DFT results

In3GaSe3S [P3m1], Ge substituting for Ga, 1 in 4; PBE+D3(BJ); length of lattice vector a: 3.944 angstrom; lattice parameter c: 16.20 angstrom; mean dopant–neighbour distance over the 4 closest atoms: 2.609 angstrom; atomic volume change ΔΩ/Ω0: 0.802 %
orthorhombic Si₄CGe₃ [No. 38], neutral V(Ge) center (site 2 of 2), 32-atom supercell; GGA-PBEsol; electronic density of states near the Fermi level (within about 0.4 eV): 0.200 states/eV per atom
TiVGe2Si2 [C2], (100) surface, 4.2 Å film; GGA-PBEsol; avg. NN distance rNN: 2.530 angstrom; distance between the top and bottom atomic planes of the slab: 2.529 angstrom; shortest nearest-neighbor distance: 2.519 angstrom
trigonal Hf₂N₂S [No. 164], vanadium substitutional on hafnium, 1 out of 12; r2SCAN meta-GGA; length of lattice vector a: 3.550 angstrom; lattice parameter c: 6.391 angstrom; mean dopant–neighbour distance over the 4 closest atoms: 1.957 angstrom; atomic volume change ΔΩ/Ω0: -1.207 %
GaAlNAs [P3m1], (11-20) surface, 3.6 Å film; PET-MAD-S 1.6 (machine-learned potential); surface energy σ: 0.14 J/m2
ferroelectric LiNbO₃; GGA-PBEsol (remark: doubtful: it includes the strain energy of another functional's geometry); formation energy: -2.64 eV atom⁻¹; vs lab value: formation enthalpy -2.8299 eV/atom (hexagonal, 298 K)
orthorhombic HgZnSSe [No. 25]; GGA-PBEsol; length of lattice vector a: 4.009 angstrom; b-axis length: 4.064 angstrom; lattice parameter c: 5.812 angstrom
zinc-blende InSb [F-43m], (110) surface, 11.5 Å film; HSE03; electron affinity χ: 3.77 eV; vs lab value: electron affinity 4.59 eV (single crystal, (110) face, photoelectric threshold minus gap)